Simulation summary

ωB97X-D3(BJ) gives the transition state (TS) of Ir(CH₂CHCH₂)(CO)₃ + N₂O → IrO(CH₂CHCH₂)(CO)₃ + N₂, a gas-phase oxygen transfer (S = 0 pathway, step 2 of 2) a N-O distance (bond that the reaction breaks) of 3.14 Å, a N-O Mayer bond order (bond that the reaction breaks) of 0.00, a Ir-O distance (bond that the reaction forms) of 1.85 Å and a Ir-O Mayer bond order (bond that the reaction forms) of 1.24.

ωB97X-D3(BJ) predicts that the reactant complex of the gas-phase oxygen transfer Rh(EtCp) + N2O → RhO(EtCp) + N2 (triplet) has a N-O distance (bond that the reaction breaks) of 1.18 Å, a N-O Mayer bond order (bond that the reaction breaks) of 1.83, a Rh-O distance (bond that the reaction forms) of 4.34 Å and a Rh-O Mayer bond order (bond that the reaction forms) of 0.03.

ωB97X-D3(BJ) predicts that the reactant complex of the gas-phase oxygen transfer IrCp + N2O → IrOCp + N2 (S = 1) has a N-O distance (bond that the reaction breaks) of 1.21 Å, a N-O Mayer bond order (bond that the reaction breaks) of 1.68, a Ir-O distance (bond that the reaction forms) of 4.10 Å and a Ir-O Mayer bond order (bond that the reaction forms) of 0.08.